First-principles data

Gd6MnSi2S14 [P3] was studied in r²SCAN, where its average QTAIM charge of Gd equals 1.96 e, its average QTAIM charge of Mn equals 1.22 e, its average QTAIM charge of Si equals 2.72 e and its average QTAIM charge of S equals -1.32 e.

Within r²SCAN, Li2AgNpO6 [C2/m] (remark: Its Ag is formally divalent, but has no moment here. Opposed spins weren't tried, and may lie lower and have a far wider gap, so this state and its values may be false) is found to have an average QTAIM charge of Li of 0.91 e, an average QTAIM charge of Ag of 1.23 e, an average QTAIM charge of Np of 2.96 e and an average QTAIM charge of O of -1.00 e.

Within r2SCAN+U+rVV10, Mn2SnCl6 [P-31m] is found to have an average QTAIM charge of Mn of 1.46 e, an average QTAIM charge of Sn of 1.39 e and an average QTAIM charge of Cl of -0.72 e.

Within r²SCAN, Y3Pd2AgIn3 [P-62m] is found to have an average QTAIM charge of Y of 1.68 e, an average QTAIM charge of Pd of -1.52 e, an average QTAIM charge of Ag of -0.88 e and an average QTAIM charge of In of -0.37 e.

Within r²SCAN, Ca2IrIn8 [P4/mmm] is found to have an average QTAIM charge of Ca of 1.29 e, an average QTAIM charge of Ir of -1.38 e and an average QTAIM charge of In of -0.15 e.

Within r²SCAN, FeCuAl2 [P4/mmm] is found to have an average QTAIM charge of Fe of -2.14 e, an average QTAIM charge of Cu of -1.26 e and an average QTAIM charge of Al of 1.70 e.

Ag6Zn5Ga [Cmmm] was studied in r²SCAN, where its average QTAIM charge of Ag equals -0.30 e, its average QTAIM charge of Zn equals 0.31 e and its average QTAIM charge of Ga equals 0.23 e.

Within r2SCAN+rVV10, Rb3Sc3ZrSe8 [R-3m] is found to have an average QTAIM charge of Rb of 0.80 e, an average QTAIM charge of Sc of 1.82 e, an average QTAIM charge of Zr of 2.09 e and an average QTAIM charge of Se of -1.24 e.

Within r²SCAN, PdHg [P213] is found to have an average QTAIM charge of Pd of -0.09 e and an average QTAIM charge of Hg of 0.09 e.

Within r²SCAN, Sr3CaPt2 [C2/m] is found to have an average QTAIM charge of Sr of 1.11 e, an average QTAIM charge of Ca of 1.29 e and an average QTAIM charge of Pt of -2.30 e.

V2Mo8Al [C2/m] was studied in r²SCAN, where its average QTAIM charge of V equals 0.73 e, its average QTAIM charge of Mo equals -0.30 e and its average QTAIM charge of Al equals 0.93 e.

CaAu6Al4 [P-6m2] was studied in r²SCAN, where its average QTAIM charge of Ca equals 1.46 e, its average QTAIM charge of Au equals -1.41 e and its average QTAIM charge of Al equals 1.75 e.

K3Pt2O4 [Cmcm] was studied in r²SCAN, where its average QTAIM charge of K equals 0.84 e, its average QTAIM charge of Pt equals 0.82 e and its average QTAIM charge of O equals -1.04 e.

MgNi5P [P4/mmm] was studied in r²SCAN, where its average QTAIM charge of Mg equals 1.59 e, its average QTAIM charge of Ni equals -0.25 e and its average QTAIM charge of P equals -0.32 e.

Cs3Cu2MnCl8 [P21/m] was studied in r2SCAN+U+rVV10, where its average QTAIM charge of Cs equals 0.88 e, its average QTAIM charge of Cu equals 0.82 e, its average QTAIM charge of Mn equals 1.47 e and its average QTAIM charge of Cl equals -0.72 e.

Within r²SCAN, CuReF6 [P-1] is found to have an average QTAIM charge of Cu of 1.37 e, an average QTAIM charge of Re of 2.65 e and an average QTAIM charge of F of -0.67 e.

Within r²SCAN, HfAu8Zn2 [C2/m] is found to have an average QTAIM charge of Hf of 1.96 e, an average QTAIM charge of Au of -0.41 e and an average QTAIM charge of Zn of 0.66 e.

CoCr2Se4 [Fd-3m] was studied in r²SCAN, where its average QTAIM charge of Co equals 0.83 e, its average QTAIM charge of Cr equals 1.28 e and its average QTAIM charge of Se equals -0.85 e.

Within r²SCAN, TiGa2Al [I-4m2] is found to have an average QTAIM charge of Ti of 1.13 e, an average QTAIM charge of Ga of -0.89 e and an average QTAIM charge of Al of 0.66 e.

Rb2MgPu2S6 [C2/m] was studied in r2SCAN+rVV10, where its average QTAIM charge of Rb equals 0.82 e, its average QTAIM charge of Mg equals 1.71 e, its average QTAIM charge of Pu equals 1.98 e and its average QTAIM charge of S equals -1.22 e.

C9H6FNO3S [P-1] was studied in r2SCAN+rVV10, where its average QTAIM charge of C equals 0.09 e, its average QTAIM charge of H equals 0.08 e, its average QTAIM charge of O equals -1.14 e, its average QTAIM charge of N equals -0.54 e, its average QTAIM charge of S equals 3.36 e and its average QTAIM charge of F equals -0.72 e.

Within r²SCAN, Ca2MgPtAl3Ge2 [Amm2] is found to have an average QTAIM charge of Ca of 1.33 e, an average QTAIM charge of Mg of 1.60 e, an average QTAIM charge of Pt of -3.88 e, an average QTAIM charge of Al of 1.38 e and an average QTAIM charge of Ge of -2.26 e.

ordered GeTe0.5S0.5 [P21/m] was studied in r²SCAN, where its average QTAIM charge of Ge equals 0.66 e, its average QTAIM charge of Te equals -0.43 e and its average QTAIM charge of S equals -0.88 e.

K6MgBr8 [Fm-3m] was studied in r2SCAN+rVV10, where its average QTAIM charge of K equals 0.84 e, its average QTAIM charge of Mg equals 1.72 e and its average QTAIM charge of Br equals -0.85 e.

Lu5Pb3 [P63/mcm] was studied in r²SCAN, where its average QTAIM charge of Lu equals 1.27 e and its average QTAIM charge of Pb equals -2.11 e.

Within r2SCAN+rVV10, LiSbBr6 [C2/m] is found to have an average QTAIM charge of Li of 0.91 e, an average QTAIM charge of Sb of 1.82 e and an average QTAIM charge of Br of -0.45 e.

BaMg2Pt2 [I4/mmm] was studied in r²SCAN, where its average QTAIM charge of Ba equals 1.26 e, its average QTAIM charge of Mg equals 1.51 e and its average QTAIM charge of Pt equals -2.14 e.

Sr2Mn(CO3)F5 [P21/c] was studied in r2SCAN+U, where its average QTAIM charge of Sr equals 1.74 e, its average QTAIM charge of Mn equals 2.00 e, its average QTAIM charge of C equals 2.37 e, its average QTAIM charge of O equals -1.29 e and its average QTAIM charge of F equals -0.79 e.

Within r²SCAN, BiSc2O2 [I4/mmm] is found to have an average QTAIM charge of Bi of -1.15 e, an average QTAIM charge of Sc of 1.95 e and an average QTAIM charge of O of -1.37 e.

Within r2SCAN+rVV10, C15H17FN2O5 [P21] is found to have an average QTAIM charge of C of 0.24 e, an average QTAIM charge of H of 0.06 e, an average QTAIM charge of O of -0.79 e, an average QTAIM charge of N of -0.04 e and an average QTAIM charge of F of -0.69 e.

Mn5GeB2 [I4/mcm] was studied in r²SCAN, where its average QTAIM charge of Mn equals 0.53 e, its average QTAIM charge of Ge equals -0.85 e and its average QTAIM charge of B equals -0.89 e.

double perovskite Sr2InNbO6 [P21/c] was studied in r²SCAN, where its average QTAIM charge of Sr equals 1.63 e, its average QTAIM charge of In equals 1.98 e, its average QTAIM charge of Nb equals 2.86 e and its average QTAIM charge of O equals -1.35 e.